Within MVS, monoclinic CaTlSbBr2Cl4 (C2) is found to have an orientationally averaged effective hole mass (harmonic average) of 1.360 m_0.

triclinic InPS2Se2 (P1) was studied in PBEsol+D3 (remark: doubtful), where its orientationally averaged effective hole mass (harmonic average) equals 0.755 m_0.

Within EV93, rhombohedral Cs5CuSb2 (R-3m) is found to have an orientationally averaged effective hole mass (harmonic average) of 0.993 m_0.

trigonal Al2B4As3Sb3 (P3m1) was studied in r2SCAN+SOC, where its orientationally averaged effective hole mass (harmonic average) equals 0.223 m_0.

Within r2SCAN meta-GGA, orthorhombic InAl4NAs4 (Imm2) is found to have an orientationally averaged effective hole mass (harmonic average) of 0.257 m_0.

Within DFT (PBEsol), Rb2AgBi (Cmcm) (remark: doubtful) is found to have an orientationally averaged effective hole mass (harmonic average) of 1.861 m_0.

rhombohedral ZnBi2SnO6 (R3) was studied in r2SCAN meta-GGA, where its orientationally averaged effective hole mass (harmonic average) equals 2.177 m_0.

rhombohedral ordered Na0.8K0.2H (R-3m) was studied in r2SCAN meta-GGA, where its orientationally averaged effective hole mass (harmonic average) equals 1.934 m_0.

monoclinic RbKNa4H6 (C2/m) was studied in r2SCAN+D4 (remark: doubtful), where its orientationally averaged effective hole mass (harmonic average) equals 1.743 m_0.

Within mBJ, orthorhombic Al3InSb2Bi2 (Fmm2) is found to have an orientationally averaged effective hole mass (harmonic average) of 0.103 m_0.

Within DFT-LDA, orthorhombic K4Ca2Cd2Bi3Sb (Fmm2) (remark: doubtful) is found to have an orientationally averaged effective hole mass (harmonic average) of 0.181 m_0.

Within vdW-DF-cx, tetragonal SrLaS2F (P4/nmm) (remark: doubtful: the gap is so narrow that the bands may be inverted) is found to have an orientationally averaged effective hole mass (harmonic average) of 1.188 m_0.